First-principles data

Within r²SCAN+SOC, Y4SbAsSe2 in P2/m is found to have a density of states N(E) averaged over approximately EF ± 0.4 eV of 0.357 states/eV per atom.

Within PBEsol, Ba3Nb2SnO9 in P-3m1 is found to have a volume per atom of 13.7 Å3/atom.

a (100)-oriented MgAgCu surface in P4/nmm (7.6-Å-thick slab) was studied in r2SCAN, where its nearest-neighbor distance averaged over all atoms equals 2.639 Å, its film thickness (nucleus to nucleus) equals 6.451 Å and its shortest nearest-neighbor distance equals 2.439 Å.

Within HISS, Mn incorporated on the Ge sublattice in Hf3Ge2 in P4/mbm (site fraction 1/12) (remark: doubtful) is found to have a net spin magnetisation per cell of 3.099 μB.

Within PBEsol, CrSnO2 in P63/mmc (remark: doubtful) is found to have a density of states N(E) averaged over approximately EF ± 0.4 eV of 0.212 states/eV per atom.

Within HSE06, a (10-11)-oriented slab of RhPt (~9 Å thick ({533} of the parent cubic lattice), outermost Pt replaced by Ag) is found to have a density of states N(E) averaged over approximately EF ± 0.2 eV of 0.794 states/eV per atom.

A neutral vacant Y site in yttrium fluoroselenide (YSeF) in P4/nmm (supercell of 24 atoms) was studied in r²SCAN+rVV10 (remark: doubtful: the moment doesn't fit the electron count, so bands are partly filled on this k-mesh), where its net spin magnetisation per cell equals 0.778 μB and its maximum site-projected spin moment equals 0.374 μB.

Within r2SCAN, a neutral Li vacancy (site 3 of 5) in Li8TeSe3O16 in P2 (28-atom cell) (remark: doubtful: the cell, or its vacuum, may be too small for this result) is found to have a maximum site-projected spin moment of 0.434 μB.

Within PBEsol, Cd substituting for Ni in NiCr2S4 in I41/amd (1 in 4) (remark: doubtful) is found to have a density of states N(E) averaged over approximately EF ± 0.4 eV of 0.457 states/eV per atom, a spin polarisation near the Fermi level of 58.69 %, a net spin magnetisation per cell of 18.17 μB and a maximum site-projected spin moment of 2.457 μB.

Within r2SCAN, a (110) film of Li2CdSb (about 7 Å thick, with Tl for the outermost Cd) (remark: doubtful: the k-mesh, or the interpolation on it, may be too coarse) is found to have a WF of 3.66 eV.

Ca incorporated on the Sr sublattice (13-fold site) in Sr4In2N in I41/amd (site fraction 1/16) was studied in HSE03, where its density of states N(E) averaged over approximately EF ± 0.4 eV equals 0.370 states/eV per atom.

a (10-11)-oriented W7Cr6 surface in R-3m (12.4-Å-thick slab) was studied in HSE06, where its WF equals 4.51 eV.

NaLiMnI3Br in P1 was studied in PBEsol (remark: doubtful), where its conduction-band effective mass equals 7.20 m_e.

Cu incorporated on the Al sublattice in gamma′-trinickel aluminide in Pm-3m (site fraction 1/8) was studied in LDA (remark: doubtful: it includes the strain energy of another functional's geometry), where its energy of substitution equals 2.28 eV.

Within MVS, a two-dimensional crystal of MoSSe (remark: doubtful) is found to have an EA of 4.79 eV.

a (001)-oriented Cu2Al surface in Cmcm (10.6-Å-thick slab) was studied in mBEEF, where its calculated bandgap equals 0.00 eV.